DFT results

r²SCAN+U+rVV10 predicts that MnAu2F8 (manganese gold fluoride) [P-1] has a nearest neighbours (Mn–F) of 1.78 Å and a nearest neighbours (Au–F) of 2.00 Å. r²SCAN predicts that FrPaB2O6 [Pmn2_1] has a nearest neighbours (B–O) of 1.36 Å, a nearest neighbours (Pa–O) of 2.11 Å and a nearest neighbours (Fr–O) of 3.28 Å. r²SCAN gives La2PdSn2 intermetallic [C2/m] a nearest neighbours (Pd–Sn) of 2.74 Å and a nearest neighbours (La–Sn) of 3.30 Å. r²SCAN predicts that Sr3RhC4 (strontium rhodium carbide) [C2/m] has a nearest neighbours (C–C) of 1.29 Å, a nearest neighbours (Rh–C) of 2.00 Å and a nearest neighbours (Sr–C) of 2.70 Å. r²SCAN+rVV10 predicts that K2SmBiSe4 (potassium samarium bismuth selenide) [P2/m] has a nearest neighbours (Sm–Se) of 2.93 Å, a nearest neighbours (Bi–Se) of 2.95 Å and a nearest neighbours (K–Se) of 3.27 Å. r²SCAN gives Ca2Pd2P (calcium palladium phosphide) [Immm] a nearest neighbours (Pd–P) of 2.53 Å and a nearest neighbours (Ca–Pd) of 2.96 Å. r²SCAN gives Mg3Al2 [P4132] a nearest neighbours (Al–Al) of 2.72 Å and a nearest neighbours (Mg–Al) of 3.03 Å. r²SCAN+rVV10 predicts that C2H7B7ClIP2 [P2_1/c] has a nearest neighbours (C–H) of 1.09 Å, a nearest neighbours (H–B) of 1.18 Å, a nearest neighbours (C–B) of 1.61 Å, a nearest neighbours (B–B) of 1.73 Å, a nearest neighbours (B–Cl) of 1.79 Å and a nearest neighbours (C–P) of 1.87 Å. r²SCAN+rVV10 predicts that Rb2PbCdBr6 (rubidium lead cadmium bromide) [Fm-3m] has a nearest neighbours (Cd–Br) of 2.73 Å, a nearest neighbours (Pb–Br) of 2.93 Å and a nearest neighbours (Rb–Br) of 4.00 Å. r²SCAN+rVV10 gives K2SrBr4 (potassium strontium bromide) [Pbam] a nearest neighbours (Sr–Br) of 2.99 Å and a nearest neighbours (K–Br) of 3.25 Å. r²SCAN gives V3Mo2Mn intermetallic [Cmmm] a nearest neighbours (V–Mn) of 2.58 Å and a nearest neighbours (V–Mo) of 2.62 Å. r²SCAN gives Cu5Ga3 intermetallic [Cmmm] a nearest neighbours (Cu–Ga) of 2.55 Å and a nearest neighbours (Cu–Cu) of 2.60 Å. r²SCAN predicts that Sr2Ag3InGa4 intermetallic [P-4m2] has a nearest neighbours (Ag–Ga) of 2.58 Å, a nearest neighbours (In–Ga) of 2.75 Å and a nearest neighbours (Sr–Ga) of 3.40 Å. r²SCAN predicts that HfCuAl2 intermetallic [P4/mmm] has a nearest neighbours (Cu–Al) of 2.81 Å and a nearest neighbours (Hf–Al) of 2.81 Å. r²SCAN gives CrMnZn intermetallic [Imm2] a nearest neighbours (Cr–Mn) of 2.63 Å and a nearest neighbours (Mn–Zn) of 2.68 Å. r²SCAN gives UPH [P-6m2] a nearest neighbours (U–H) of 2.22 Å and a nearest neighbours (U–P) of 2.90 Å.